DFT results

Compound & Space group & Functional & Remark & Result \\
\hline
O4PbSr3 & Pm-3m, #221 & SevenNet-0 (machine-learned potential) & - & VRH shear modulus G 38.23 GPa; aggregate Young's modulus Y (VRH) 97.80 GPa; highest Γ-point phonon frequency of the simulation cell 243.6 cm⁻¹; Poisson's ratio (Hill) 0.279; polycrystalline longitudinal sound velocity 4.482 km s⁻¹; polycrystalline shear wave velocity 2.481 km s⁻¹ \\
BeMgTe4Zn2 & Pm, #6 & r2SCAN & - & VRH shear modulus G 23.91 GPa; aggregate Young's modulus Y (VRH) 61.56 GPa; highest Γ-point phonon frequency of the simulation cell 434.8 cm⁻¹; energy of mixing ΔE_mix (reference states: BeZnTe2 and MgZnTe2, both in space group Pmn21) 17.64 meV atom⁻¹; Poisson's ratio (Hill) 0.287; polycrystalline longitudinal sound velocity 4.009 km s⁻¹ \\
HfKO3 & C2/m, #12 & MACE-MPA-0+D3(BJ) (machine-learned potential) & - & VRH shear modulus G 45.51 GPa; aggregate Young's modulus Y (VRH) 118.6 GPa; Poisson's ratio (Hill) 0.303; polycrystalline longitudinal sound velocity 5.110 km s⁻¹; polycrystalline shear wave velocity 2.718 km s⁻¹; Debye temperature from elastic wave velocities 372.4 K \\
AlBaInPd2 & P4/nmm, #129 & PET-OMAD-S (machine-learned potential) & - & VRH shear modulus G 17.97 GPa; aggregate Young's modulus Y (VRH) 49.80 GPa; elastic stiffness coefficient c11 101.0 GPa; elastic stiffness coefficient c12 49.60 GPa; elastic stiffness coefficient c13 64.16 GPa; elastic stiffness coefficient c33 97.81 GPa \\
GeRh6Sn2Ti3 & Immm, #71 & PET-OMAD-S (machine-learned potential) & - & VRH shear modulus G 76.23 GPa; aggregate Young's modulus Y (VRH) 202.0 GPa; highest Γ-point phonon frequency of the simulation cell 254.5 cm⁻¹; energy of mixing ΔE_mix (reference states: TiRh2Sn and TiRh2Ge, both in space group I4/mmm) -0.504 meV atom⁻¹; Poisson's ratio (Hill) 0.325; polycrystalline longitudinal sound velocity 5.413 km s⁻¹ \\
BiIn2Pd4SbZr4 & I-4, #82 & PET-OMAD-S (machine-learned potential) & - & VRH shear modulus G 50.27 GPa; aggregate Young's modulus Y (VRH) 132.0 GPa; highest Γ-point phonon frequency of the simulation cell 207.2 cm⁻¹; energy of mixing ΔE_mix (reference states: Zr2Pd2InSb and Zr2Pd2InBi, both in space group I-42d) 0.872 meV atom⁻¹; Poisson's ratio (Hill) 0.313; polycrystalline longitudinal sound velocity 4.580 km s⁻¹ \\
CaCu3O12Si4 & Im-3, #204 & MACE-MPA-0 (machine-learned potential) & - & VRH shear modulus G 153.4 GPa; aggregate Young's modulus Y (VRH) 381.5 GPa; elastic stiffness coefficient c11 419.7 GPa; elastic stiffness coefficient c12 161.4 GPa; elastic stiffness coefficient c44 172.2 GPa; highest Γ-point phonon frequency of the simulation cell 709.6 cm⁻¹ \\
Y2HoCs3Se6 & C2/m & PET-OMat-S+D3(BJ) (machine-learned potential) & - & VRH shear modulus G 23.05 GPa; aggregate Young's modulus Y (VRH) 57.50 GPa; highest Γ-point phonon frequency of the simulation cell 195.4 cm⁻¹; energy of mixing ΔE_mix (reference states: HoCsSe2 and YCsSe2, both in space group R-3m) -0.011 meV atom⁻¹; Poisson's ratio (Hill) 0.247; polycrystalline longitudinal sound velocity 3.592 km s⁻¹ \\
Cs4Rb4TeSe3 & I4mm & SevenNet-0 (machine-learned potential) & - & VRH shear modulus G 4.88 GPa; aggregate Young's modulus Y (VRH) 12.93 GPa; highest Γ-point phonon frequency of the simulation cell 82.91 cm⁻¹; energy of mixing ΔE_mix (reference states: CsRbTe and CsRbSe, both in space group P4/nmm) 5.404 meV atom⁻¹; Poisson's ratio (Hill) 0.326; polycrystalline longitudinal sound velocity 2.349 km s⁻¹ \\
NaAuC2 & P4/mmm & HSE06 & - & VRH shear modulus G 24.09 GPa; aggregate Young's modulus Y (VRH) 61.81 GPa; elastic stiffness coefficient c11 39.19 GPa; elastic stiffness coefficient c12 10.92 GPa; elastic stiffness coefficient c13 3.46 GPa; elastic stiffness coefficient c33 522.8 GPa \\
potassium manganese chloride (KMnCl3) & P4/mbm, #127 & r2SCAN & not the ground state & VRH shear modulus G 18.56 GPa; aggregate Young's modulus Y (VRH) 47.76 GPa; elastic stiffness coefficient c11 55.16 GPa; elastic stiffness coefficient c12 22.61 GPa; elastic stiffness coefficient c13 28.58 GPa; elastic stiffness coefficient c33 70.01 GPa \\
Na2SnCl4 & Cmmm & PET-OMat-S (machine-learned potential) & - & VRH shear modulus G 7.98 GPa; aggregate Young's modulus Y (VRH) 20.28 GPa; Poisson's ratio (Hill) 0.271; polycrystalline longitudinal sound velocity 3.142 km s⁻¹; polycrystalline shear wave velocity 1.761 km s⁻¹; Debye temperature from elastic wave velocities 191.6 K \\